formula & case & method & remark & log10 of the uptake rate on Ru(0001) over that on aminated cristobalite (150 °C) & log10 of the uptake rate on Ru(0001) over that on aminated cristobalite (250 °C) & log10 of the uptake rate on Ru(0001) over that on aminated cristobalite (350 °C) \\
\hline
bare Ru(0001) versus α-cristobalite SiO2(101) with 4.9 NH2 per nm² & initial uptake of bis(cyclopentadienyl)ruthenium with no inhibitor, precursor at 10 Pa & transition-state theory on rev-vdW-DF2//r²SCAN+rVV10 (no better than guessing on published processes) & this method missed its lab check on sticking probabilities; first steps on ideal surfaces, not a film's selectivity; the slab has a lower form; this approach missed its lab check on selectivity; uptake on Ru(0001) may be too high; uptake on aminated cristobalite may be too high & 25.4 & 20.9 & 18.1 \\